{"formula": "CdInAsS", "sg": "R3m, #160", "xc": "EV93", "calculated smallest direct gap [eV]": 0.713}
{"formula": "SrCu₂SnSb₂", "sg": "P3̄m1, #164", "case": "phosphorus at the antimony position (P_Sb), on 1 of 8 sublattice sites", "xc": "r2SCAN", "substitution energy [eV]": -0.2}
{"formula": "RhCoNiAl₃", "sg": "P3m1, #156", "xc": "PBEsol+DMFT", "largest lasting moment of a d shell in the paramagnet [μB]": 0.388, "largest instantaneous moment of a d shell [μB]": 1.368}
{"formula": "V₂ReMoS₈", "sg": "Pmm2, #25", "case": "neutral interstitial oxygen atom (Oᵢ), supercell size: 24 atoms", "xc": "LDA", "density of states within about 0.4 eV of the Fermi level [states/eV per atom]": 0.342}
{"formula": "CdZn2S3", "sg": "R3m", "case": "(11-20) surface, 5.8 Å film", "xc": "r2SCAN", "ionization energy [eV]": 6.3}
{"formula": "NbMoS2Se2", "sg": "P-6m2", "case": "neutral Mo vacancy, 24-atom cell", "xc": "r2SCAN+D3(BJ)", "density of states within about 0.4 eV of the Fermi level [states/eV per atom]": 0.661}
{"formula": "Ti₄Rh₃Co", "sg": "P4/mmm, #123", "case": "zirconium at the titanium position (Zr_Ti) (13-fold site), on 1 of 16 sublattice sites", "xc": "r2SCAN+rVV10", "density of states within about 0.4 eV of the Fermi level [states/eV per atom]": 0.950, "spin polarisation near the Fermi level [%]": 12.00, "largest spin moment on one atom [μB]": 1.456}
{"formula": "VTaCSi", "sg": "P3̄m1, #164", "case": "neutral tantalum monovacancy (v_Ta), supercell size: 32 atoms", "xc": "r2SCAN", "density of states within about 0.4 eV of the Fermi level [states/eV per atom]": 0.414}
{"formula": "Ta₃WRu₂", "sg": "P4/mmm, #123", "case": "(101) surface plane, 6.0-Å-thick slab", "xc": "HSE06", "density of states within about 0.2 eV of the Fermi level [states/eV per atom]": 0.873}
{"formula": "Hf₃RuPd₂", "sg": "P4/mmm, #123", "case": "(110) surface plane, 6.8-Å-thick slab", "xc": "HSE06", "density of states within about 0.2 eV of the Fermi level [states/eV per atom]": 0.543}
{"formula": "niobium monosulfide", "sg": "P3m1, #156", "case": "indium at the niobium position (In_Nb), on 1 of 18 sublattice sites", "xc": "HSE06", "substitution energy [eV]": 3.4}
{"formula": "Ti₂MoGe₂", "sg": "P4/mbm, #127", "xc": "PBEsol", "elastic constant C33 [GPa]": 239.1, "elastic constant C44 [GPa]": 119.2, "Poisson's ratio (Hill average)": 0.275, "longitudinal speed of sound in a polycrystal [km/s]": 6.318, "transverse speed of sound in a polycrystal [km/s]": 3.520, "elastic Debye temperature [K]": 470.6}